Task: estimate the r2SCAN with HSE06 band edges result for a dysprosium-on-zirconium substitution (Dy<sub>Zr</sub>) in polar orthorhombic ZrO<sub>2</sub>.
Answer: emission width at 300 K (electron capture at charge 0) 0.64 eV